When SiH2Cl2* → SiHCl2* + H* on a RuSi(110) slab (CsCl type, Ru/Si-terminated) with a preadsorbed Si coverage of 14.4 nm⁻² (0.97 nm² cell) is calculated with r²SCAN+rVV10//rev-vdW-DF2 (remark: not checked against measurements; the surface itself rearranges), the reaction energy with each species adsorbed separately is -0.37 eV.
When layered hexagonal (held flat) ZnS with Ca on 4.17% of the cation sites (stress-free, one quasi-random Zn46Ca2S48 cell) is calculated with LDA (remark: not checked against measurements), the cell length a is 3.928 angstrom and the lattice constant c is 5.626 angstrom.
We ran rev-vdW-DF2 on an adlayer of NiCp on Al-terminated Ni2Al3(10-11) (1.21 nm² cell) (remark: not checked against measurements; a forced packing, past saturation) and found that its average formation energy per adsorbate at a coverage of 5.0 nm⁻², relative to bulk Ni and gas-phase CH4 and H2 is 5.16 eV.
When an O atom (bonded to P, and to Cu of the surface) of intact adsorbed POCl3 on bare Cu(111) (coverage 1.14 per nm²) is calculated with r²SCAN ΔSCF on r²SCAN+rVV10 geometries (remark: its lab check passed, but had no case like this; at best metastable, as a reacted form is lower), the O 1s core-level binding energy relative to EF (calibrated against one experimental peak) is 532.00 eV.
When an In vacancy near the interface of Al2O3 on In-terminated InP(001) (0.2 Å into the InP from interface 1, the upper cation-terminated (001) face of InP against Al2O3, at a site bonded to 3 O + 2 P) is calculated with TASK (remark: one site in one model; the defect moves or rebonds away from this site; includes a wider rearrangement of the stack; not converged with the cell's size; the same calculation in HSE06 missed its lab check), the Et − Ev (+1/-3), InP is 1.02 eV.
We ran optB86b-vdW on a bilayer of WSiGeN4 (N-Si-N-W-N-Ge-N from the bottom) on MoSi2N4 in AbBcBbA CaAbAaC stacking (sites lettered from the bottom, anions in capitals, strained to a common lattice) (remark: not checked against measurements) and found that its energy referenced to the AbBcBbA BcCaCcB stacking configuration is -0.03 meV per unit cell, its interlayer spacing d (between the facing atomic planes) is 2.985 angstrom, its potential step ΔV (upper minus lower vacuum) is -696.8 mV, its ω_shear (rigid layers) is 16.4 cm-1 and its out-of-plane rigid-layer mode frequency is 29.6 cm-1.
When the O atom (of those within 4 Å) whose 1s level changes most at an O vacancy holding one H (charge -1; with two electrons trapped on metals) in amorphous indium-gallium oxide (2:1 In:Ga) is calculated with LAK ΔSCF on r²SCAN geometries (remark: not checked against measurements; a learned potential made the glass; most sites may ionize in a larger cell; some sites aren't minima in HSE06; some sites include a lasting rearrangement of the glass; most sites are probably less stable than at charge +1), the dispersion (1 s.d.) of oxygen 1s core-level shifts among 23 sites is 0.43 eV.
When the gas-phase ligand-exchange reaction GeH2Cl2 + AlH3 → GeH3Cl + AlH2Cl is calculated with PW6B95-D3(BJ)//ωB97X-D3(BJ) (remark: not checked against measurements), the enthalpy of activation at 298 K (singlet pathway, from separated reactants) is -21.0 kJ/mol.
We ran ωB97M-V/C-PCM//B3LYP-D4 on Si-Si bond cleavage in Si(SiH3)2(OH)-SiH3 (a cluster model of silicon) by OH⁻ in aqueous solution (4 further explicit waters, etchant at 1 mol/L, associative path) (remark: this method missed its lab check) and found that its Gibbs energy ΔG of the post-reactive complex relative to the reactants at infinite separation (25 °C) is -102.3 kJ/mol.
We ran r²SCAN on an ordered alloy formed by replacing 1 out of every 8 N atoms with C in TiN [No. 225] (neutral Ti8N7C cell of symmetry Fm-3m) (remark: good to about 1 Å³) and found that its volume difference from the pure host crystal per carbon atom is 1.3 Å^3.
When an In atom (with a share of the trapped electrons; neighbours O at 2.11 and 2.16 Å; nearest metal Ga at 3.18 Å; 2.97 Å from the defect) at interstitial H (charge -1; as a hydroxyl; nearest metals Ga at 2.3 Å, Zn at 2.4 Å, In at 3.0 Å, Ga at 3.1 Å and In at 3.1 Å) in amorphous In-Ga-Zn oxide (In:Ga:Zn = 1:1:2) is calculated with r²SCAN (remark: not checked against measurements; a learned potential made the glass; it may ionize in a larger cell; metals trap two of the electrons, and in HSE06 such forms are almost never as stable as charge +1; without the cell's charged background, about 0.2 eV higher per unit of positive charge; with the core hole its sign may differ), the initial-state In 1s binding energy relative to the average for indium in the defect-free film is -0.17 eV and the ΔEB(In 1s, initial state) with respect to the same site in the defect-free cell is -0.12 eV.
We ran rev-vdW-DF2 on r²SCAN+rVV10 geometries on the reaction Si-O + NH3 → Si-NH2 + H-O of one molecule with one Si-O bond in amorphous-phase Y2Si2O7 (at one 1.64 Å bond picked as typical, with the attacked Si bonded to 4 O, and the leaving O to 1 Si and 2 Y at angles of 121° and 128° to the bond) (remark: not checked against measurements; a learned potential made the glass; other bonds change too; the search is unsure in glasses with a metal) and found that its insertion energy of the intact molecule from the gas phase to a site beside the bond in the empty glass is 0.21 eV.
We ran PBEsol on HSE06 geometries on N replacing O complexed with Cl replacing O (NO–ClO) in baddeleyite (ZrO2) (charge -1, spin 1/2, on the O site with 4 Zr at a mean 2.21 Å and the O site with 3 Zr at a mean 2.09 Å, about C1 symmetry, nucleus: Zr with 6 O at 2.10 to 2.28 Å and 1 Cl at 2.42 Å, with the most spin) (remark: hardly checked against measurements for such a metal; the orbital term is left out, and may be large; the isotropic part lacks core polarization) and found that its axial hyperfine parameter b of ⁹¹Zr (defined by A∥ = a + 2b) is -8.74 MHz.
We ran RPBE on Cl diffusion along the coincidence interface of Cu(111) with Al-terminated wurtzite AlN(0001) (matched at 13:9 surface cells, rotated by 13.9°, AlN strained by -2.2% and -2.2%) (remark: the same calculation in r2SCAN missed its lab check; an idealized interface; may depend on the cell's width) and found that its sum of migration energy along [-101] and any defect formation energy is 1.62 eV, its sum of migration energy along [1-21] and any defect formation energy is 1.62 eV, its minimum activation energy over directions, referenced to bulk diffusion is 0.38 eV and its segregation-corrected activation energy difference, Qgb + E_seg − Q_bulk (easiest direction) is -1.37 eV.
When a Cl atom (bonded to Cl) of intact adsorbed Cl2 on clean m-HfO2(-111) (coverage 0.76 per nm²) is calculated with PBEsol ΔSCF on r²SCAN+rVV10 geometries (remark: its lab check passed, but had no case like this; at best metastable, as a reacted form is lower; less sure, as electrons probably drifted into a level that the hole pulls down), the EB(Cl 2p3/2) (adsorbate-free surface E_vac = 0, calibrated to one experimental line) is 205.17 eV.
When oxygen interstitial in melt-quenched amorphous InGaZnO4 (3 K/ps) (at a site where it rests at charge 0 as a peroxide ion, with O bonded to Zn at 2.08 Å, Ga at 2.20 Å, Zn at 2.21 Å, and O bonded to Ga at 1.93 Å, In at 2.20 Å) is calculated with r²SCAN (remark: a learned potential made the glass; not checked against measurements, and a related check on crystals missed; a single hole may be bound too weakly; one site in one model; includes a lasting rearrangement of the glass), the effective two-electron correlation energy (U_eff) is -0.39 eV.
When gaseous SiH3(SMe) (name: (methanethiolato)silane) is calculated with G0W0@ωB97X-D3(BJ)//ωB97X-D3(BJ), the ionization energy of occupied level 7, counted from the highest, degenerate levels grouped is 17.8 eV.
When interstitial H in amorphous Sn-Zn oxide (Sn:Zn = 1:2) (mean over sites) is calculated with r²SCAN (remark: a learned potential made the glass; not checked against measurements; the RPA puts such levels lower in energy; some of its traps are shallow in r2SCAN, and may ionise in a larger cell), the transition level (+/-) below Ec is -0.73 eV, the energy of the conduction band minimum relative to the (+1/-1) transition level, after any downhill hop at each charge is -0.75 eV and the energy below the CB edge at which the +1 and -1 charge states have equal formation energies (only the hydride counted for -1) is -1.02 eV.
When the etch step (*Ge)GeF3 → *GeF + GeF2(g) (GeF2 leaving) on Ge(111), with one H on each top Ge atom (1.25 nm² cell) is calculated with HSE06-D3(BJ)//r²SCAN+rVV10 (remark: r2SCAN+rVV10 missed its lab check on desorption), the ΔE for the reaction giving separated products is 1.28 eV.
When a C atom (bonded to 1 F at 1.48 Å and 3 Si at 1.88 to 1.90 Å; bonded to the added F; 1.1 Å into the 4H-SiC from the interface at the C face (000-1) of 4H-SiC) at a C dangling bond (backed by three Si) with added F (charge 0; 0.4 Å into the 4H-SiC from the interface at the C face (000-1) of 4H-SiC) in a stack of Al2O3 on (0001) 4H-SiC is calculated with HSE06 ΔSCF (remark: atoms' shifts narrowly missed their lab check; one small model of the interface; includes a wider rearrangement of the stack), the C 1s core-level shift relative to the mean binding energy inside defect-free 4H-SiC is 2.48 eV.
We ran r²SCAN+rVV10 on the reaction Si2Cl6 → SiCl3* + SiCl3* (dissociative adsorption; SiCl3 = trichlorosilyl) on Ru(0001)-(2×2)-O surface (0.25 ML, hcp sites) (1.01 nm² cell) (remark: a more strongly bound state lies off this path) and found that its ZPE correction to the adsorption energy of the unreacted adsorbed state is 0.01 eV.
We ran transition-state theory with Eckart tunneling on ωB97M-V//ωB97X-D3(BJ) on the bimolecular oxidative-addition reaction between RhCl3(g) and HF(g) producing RhHCl3F(g) (remark: this method missed its lab check on rates; a ground state's spin is unsure; part of the path wasn't followed, so the barrier may be higher; needs a change of spin, so may be far slower; may be far slower at low pressure; a path in another spin may be far faster) and found that its triplet-channel log_10(reaction probability per collision) at 100 °C and p → ∞ is -29.4, its triplet-channel log_10(reaction probability per collision) at 200 °C and p → ∞ is -23.8, its triplet-channel log_10(reaction probability per collision) at 300 °C and p → ∞ is -20.1 and its triplet-channel log_10(reaction probability per collision) at 400 °C and p → ∞ is -17.5.
We ran harmonic transition-state theory on rev-vdW-DF2 on the elementary step SiH2I2* → SiH2I* + I* on the F-precovered (10.1 per nm²) Si-terminated RhSi(011) surface of MnP type, axes b < a < c (1.58 nm² cell) (remark: this method missed its lab check on clean surfaces' barriers; the layer has a lower arrangement that the search missed; the barrier may be too high, as the path starts above the reactants' lowest state; the surface itself rearranges; counts from the reactant's rearranged layer; the top may be too high, as its layer is in a higher form than the reactant's; may include a further rebuilding of the surface) and found that its log10 of the probability of reaction per impinging gas molecule at 300 °C, provided the layer does not block it is -21.5.
When vanadium replacing Sn in tetragonal rutile SnO2 (net spin 1 μB at charge +2 and 0 μB at charge +1) is calculated with HISS (remark: such values missed their lab check), the vertical transition energy for radiative electron capture, initial charge state +2 is 1.78 eV and the vertical photoionisation energy for hole release from charge state +2 is 2.27 eV.
When gaseous SeCl(NiPr2) (name: chloro(diisopropylamido)selenium) is calculated with G0W0@ωB97X-D3(BJ)//ωB97X-D3(BJ), the ionization energy of occupied level 1, counted from the highest, degenerate levels grouped is 8.6 eV, the ionization energy of occupied level 2, counted from the highest, degenerate levels grouped is 9.1 eV, the ionization energy of occupied level 3, counted from the highest, degenerate levels grouped is 10.8 eV, the ionization energy of occupied level 4, counted from the highest, degenerate levels grouped is 11.6 eV, the ionization energy of occupied level 5, counted from the highest, degenerate levels grouped is 12.2 eV and the ionization energy of occupied level 6, counted from the highest, degenerate levels grouped is 12.5 eV.
When CH3(ads) on Cl-precovered Mo(110) with an Cl areal density of 8.9 × 10^14 cm⁻² (1.12 nm² cell) is calculated with rev-vdW-DF2 (remark: this method missed its lab check on clean surfaces; the layer rearranges into a higher form than its reference, and a lower one may exist), the binding energy to the surface (negative if bound) is -1.14 eV and the change in adsorbate binding energy from the clean surface (positive = weakened, negative = strengthened) is 1.54 eV.
We ran HSE06 on r²SCAN geometries on an O atom (bonded to 2 In and 2 Zn at 2.00 to 2.26 Å) in amorphous indium-zinc oxide (5:1 In:Zn) (defect-free, quenched sample 4) (remark: such values missed their lab check; a learned potential made the glass) and found that its ¹⁷O QCC (C_Q) is -1.78 MHz.
When the Se_S/V_S complex (vacancy on the opposite side of the layer) in free-standing monolayer 2H-WS2 is calculated with r²SCAN+rVV10 (remark: not checked against measurements), the binding energy of the complex (neutral pair from neutral constituents, positive means attraction) is -0.06 eV.
When gaseous CoCp(SMe2)⁺ (quartet, cation of: (cyclopentadienyl)(dimethyl sulfide)cobalt) is calculated with B2GP-PLYP-D3(BJ)//ωB97X-D3(BJ) (remark: the doublet is spin-contaminated, so the true gap may differ much), the electronic energy difference E(doublet) − E(quartet) is 0.59 eV.
We ran r²SCAN+rVV10 on a 3-atom Ni cluster on β-Si3N4(10-10) with 4.5 NH2 and 4.5 NH per nm² (unreacted with the surface) (remark: this method missed its lab check; may include a change of the surface itself; an atom lies within the surface; the flat form isn't level) and found that its flat-lying to heaped or upright conversion energy is 0.16 eV.
When Mo replacing In (MoIn) in wurtzite InN (charge +3, no free-carrier scattering, 1e20 defects/cm³) is calculated with r²SCAN + T-matrix and Boltzmann transport (remark: this method missed its lab check on dopants that give free carriers; the change in the bonds probably reaches beyond the atoms calculated), the ⟨τph-def⁻¹⟩ at 0.5 THz (mass difference only) is 0.00055 ns⁻¹, the ⟨τph-def⁻¹⟩ at 1 THz (mass difference only) is 0.0089 ns⁻¹, the ⟨τph-def⁻¹⟩ at 1.5 THz (mass difference only) is 0.048 ns⁻¹, the ⟨τph-def⁻¹⟩ at 2 THz (mass difference only) is 0.18 ns⁻¹, the ⟨τph-def⁻¹⟩ at 3 THz (mass difference only) is 2.1 ns⁻¹ and the ⟨τph-def⁻¹⟩ at 4 THz (mass difference only) is 3.6 ns⁻¹.
We ran r²SCAN on B_{i} migration in hexagonal Zr [No. 194] (at the highest saddle for diffusion in three dimensions, B next to 6 Zr) and found that its d_min(B-Zr) is 2.23 angstrom, its distance between the B atom and the closest Zr site of the perfect lattice is 1.68 angstrom and its B jump distance is 1.79 angstrom.